Simulation summary

Task: estimate the DFT-PBE result for Cs2KAlSb2 (space group Ibam).
Answer: computed bandgap energy 0.85 eV

Task: estimate the HSE06 with spin-orbit coupling result for Cs2RbAg3Sb2 (space group R-3m, #166).
Answer: computed bandgap energy 1.78 eV